{"formula": "Al8SbAs7", "sg": "F-43m", "case": "Al-site La (LaAl), site 16e of an ordered alloy, 4 As neighbours, ⟨d⟩ = 2.48 Å", "xc": "DD-RSH-CAM", "shortest La–As bond length, q = 0 [angstrom]": 2.82, "off-centre displacement of the La atom at charge 0 [angstrom]": 0.81}